DFT-HSE06 gives As2O5 [P41212] a total magnetic moment per atom of 0.00 μB per atom.
DFT-r2SCAN gives transjordanite (Ni2P) a compression modulus of 209 GPa.